Simulation summary

HSE06 + one-dimensional multiphonon theory run on c-BN, Cr replacing B, total magnetic moment 3 μB for q = 0 and 4 μB for q = -1 (remark: such values missed their lab check badly, and real capture can be far faster) finished: direct NMP electron capture cross section, 300 K, charge state 0 = 4.6e-17 cm², direct NMP electron capture cross section, 150 K, charge state 0 = 5e-17 cm², direct NMP electron capture cross section, 450 K, charge state 0 = 5.8e-17 cm², nonradiative electron capture coefficient at 300 K, direct multiphonon emission, for a center initially in charge state 0 = 8.4e-10 cm³/s, E_a of the electron capture cross section around 300 K, defect initially in charge state 0 = 0.01 eV
DD-r2SCAN + one-dimensional multiphonon theory with HSE06 coupling run on cubic ZnS, H interstitial, total magnetic moment 0 μB for q = +1 and 1 μB for q = 0 (remark: a lower electronic state was found; one charge is never the lowest (negative U); one vibration describes it poorly; from an extrapolated curve; other routes probably dominate; such values missed their lab check badly, and real capture can be far faster) finished: direct NMP electron capture cross section, 300 K, charge state +1 = 6e-16 cm²
r2SCAN + one-dimensional multiphonon theory with HSE06 coupling run on β-Ga₂O₃ (No. 12), Ti replacing Ga next to the O vacancy, mean bond lengths 2.00 Å to the 6 O neighbours of the Ga site and 1.87 Å to the 3 Ga neighbours of the O site, net magnetization 1 μB at charge +2 and 0 μB at charge +1, metastable configuration of charge +2 (remark: one charge is never the lowest (negative U); the pair isn't bound at some charges; other routes probably dominate; such values missed their lab check badly, and real capture can be far faster) finished: direct NMP electron capture cross section, 300 K, charge state +2 = 1.1e-14 cm²
HISS + one-dimensional multiphonon theory with HSE06 coupling run on diamond cubic Si, substitutional Pt next to an O interstitial, total magnetic moment 0 μB for q = 0 and 1 μB for q = -1 (remark: such values missed their lab check badly, and real capture can be far faster) finished: direct NMP electron capture cross section, 300 K, charge state 0 = 1e-16 cm²
HISS + one-dimensional multiphonon theory with HSE06 coupling run on wurtzite AlN (No. 186), Be replacing Al next to a H interstitial, total magnetic moment 1 μB for q = -1 and 0 μB for q = -2 (remark: one charge is never the lowest (negative U); the pair isn't bound at some charges; such values missed their lab check badly, and real capture can be far faster) finished: direct NMP electron capture cross section, 300 K, charge state -1 = 3.9e-19 cm²
DD-r2SCAN + one-dimensional multiphonon theory with HSE06 coupling run on cubic CdTe, Re replacing Cd, M_tot = 4 μ_B at q = +1, M_tot = 5 μ_B at q = 0, metastable state at q = +1 (remark: from an extrapolated curve; such values missed their lab check badly, and real capture can be far faster) finished: hole capture cross-section σ_p at 300 K via direct multiphonon emission, defect charge q = 0 before capture = 2.1e-17 cm²
HSE06 + one-dimensional multiphonon theory run on bixbyite In₂O₃ (No. 206), Mn replacing In, In site, CN = 6 (O), d_avg = 2.18 Å, M = 3 μB (q = +1), 4 μB (q = 0), metastable at q = 0 (remark: the host also self-traps holes; such values missed their lab check badly, and real capture can be far faster) finished: hole capture cross-section σ_p at 300 K via direct multiphonon emission, defect charge q = 0 before capture = 4e-17 cm², hole capture cross-section σ_p at 150 K via direct multiphonon emission, defect charge q = 0 before capture = 2.2e-17 cm², hole capture cross-section σ_p at 450 K via direct multiphonon emission, defect charge q = 0 before capture = 6.7e-17 cm², nonradiative hole capture coefficient at 300 K, direct multiphonon emission, for a centre initially in charge state 0 = 2.1e-10 cm³/s, E_a(σ_p) near 300 K, q = 0 before capture = 0.03 eV
HISS + one-dimensional multiphonon theory with HSE06 coupling run on cubic BAs, H interstitial, M_tot = 1 μ_B at q = 0, M_tot = 0 μ_B at q = -1, metastable state at q = -1 (remark: such values missed their lab check badly, and real capture can be far faster) finished: direct NMP electron capture cross section, 300 K, charge state 0 = 1.5e-15 cm²
HISS + one-dimensional multiphonon theory with HSE06 coupling run on α-quartz SiO₂ (No. 154), As replacing Si next to C replacing O, total magnetic moment 1 μB for q = 0 and 0 μB for q = -1 (remark: it has rearranged away from the named sites; depends on where the coupling is taken; such values missed their lab check badly, and real capture can be far faster) finished: direct NMP electron capture cross section, 300 K, charge state 0 = 4.9e-20 cm²
HISS + one-dimensional multiphonon theory with HSE06 coupling run on alpha-Al2O3 (R-3c), As on Al's site, net spin 0 μB at charge 0 and 1 μB at charge -1 (remark: depends on where the coupling is taken; such values missed their lab check badly, and real capture can be far faster) finished: direct NMP electron capture cross section, 300 K, charge state 0 = 9e-15 cm²
HSE06 + one-dimensional multiphonon theory run on wurtzite GaN, Mg replacing Ga next to the Ga vacancy, total magnetic moment 3 μB for q = -1 and 2 μB for q = -2 (remark: the spin is unsure; the pair isn't bound at some charges; from an extrapolated curve; other routes probably dominate; such values missed their lab check badly, and real capture can be far faster) finished: direct NMP electron capture cross section, 300 K, charge state -1 = 2.6e-23 cm², direct NMP electron capture cross section, 150 K, charge state -1 = 2.6e-24 cm², direct NMP electron capture cross section, 450 K, charge state -1 = 1.7e-22 cm², nonradiative electron capture coefficient at 300 K, direct multiphonon emission, for a center initially in charge state -1 = 6.7e-16 cm³/s, E_a of the electron capture cross section around 300 K, defect initially in charge state -1 = 0.11 eV
HISS + one-dimensional multiphonon theory with HSE06 coupling run on β-Si₃N₄, N vacancy next to a H interstitial, N site, CN = 3 (Si), d_avg = 1.74 Å, M = 0 μB (q = 0), 1 μB (q = -1), metastable at q = 0 (remark: one charge is never the lowest (negative U); one vibration describes it poorly; from an extrapolated curve; depends on where the coupling is taken; such values missed their lab check badly, and real capture can be far faster) finished: direct NMP electron capture cross section, 300 K, charge state 0 = 5.5e-16 cm²
DD-r2SCAN + one-dimensional multiphonon theory with HSE06 coupling run on m-ZrO₂, C replacing O, O site, CN = 3 (Zr), d_avg = 2.09 Å, M = 1 μB (q = +5), 0 μB (q = +4), metastable at q = +5 (remark: it has rearranged away from the named sites; one charge is never the lowest (negative U); one vibration describes it poorly; the host also self-traps holes; the repulsion is overstated; such values missed their lab check badly, and real capture can be far faster) finished: hole capture cross-section σ_p at 300 K via direct multiphonon emission, defect charge q = +4 before capture = 1.9e-23 cm²
r2SCAN + one-dimensional multiphonon theory with HSE06 coupling run on 4H-SiC, Ru interstitial, M_tot = 1 μ_B at q = +1, M_tot = 0 μ_B at q = 0, metastable state at q = +1 (remark: one charge is never the lowest (negative U); other routes probably dominate; such values missed their lab check badly, and real capture can be far faster) finished: direct NMP electron capture cross section, 300 K, charge state +1 = 1.4e-18 cm²
DD-r2SCAN + one-dimensional multiphonon theory with HSE06 coupling run on tetragonal SrTiO₃ (No. 140), Ru replacing Ti, total magnetic moment 3 μB for q = +1 and 2 μB for q = 0 (remark: the carrier changes its orbital on the way; depends on the cell's size; may include a distortion of the host itself; from an extrapolated curve; other routes probably dominate; such values missed their lab check badly, and real capture can be far faster) finished: direct NMP electron capture cross section, 300 K, charge state +1 = 3e-16 cm²
r2SCAN + one-dimensional multiphonon theory with HSE06 coupling run on monoclinic HfO₂, In replacing Hf next to Lu replacing Hf, M_tot = 1 μ_B at q = -1, M_tot = 0 μ_B at q = -2, metastable state at q = -2 (remark: one charge is never the lowest (negative U); the pair isn't bound at some charges; the host also self-traps holes; from an extrapolated curve; near or past the s-wave limit, so it only shows fast capture; such values missed their lab check badly, and real capture can be far faster) finished: hole capture cross-section σ_p at 300 K via direct multiphonon emission, defect charge q = -2 before capture = 1.6e-12 cm²